First-principles data

Task: estimate the rev-vdW-DF2 result for CCHCHCCHC(C)O adsorbed on Rh(211).
Answer: shortest adsorbate-to-substrate C–Rh bond distance 1.95 Å, shortest adsorbate-to-substrate O–Rh bond distance 2.11 Å, maximum C-C bond length within the adsorbate 1.48 Å and carbon–oxygen bond length in the adsorbate 1.30 Å